Calculated properties

Compound	System	Functional	Remark	E_ads before reaction (negative = bound) [eV]	E_rxn, isolated reactants to isolated products [eV]	Reaction energy from the separated reactants to the adsorbed products, before desorption [eV]	Energy change on desorption of the gaseous product [eV]
silicon (100)-(2×1) with a single hydrogen on each dimer atom	etch step (*Si)SiF3 + H2O(g) → *SiH + SiF3(OH)(g) (H2O breaking the last Si-Si back bond; once the site has reacted with 2 HF), 1.18 nm² cell	RPBE//r2SCAN+rVV10	not checked against measurements	0.06	-1.45	-1.24	-0.21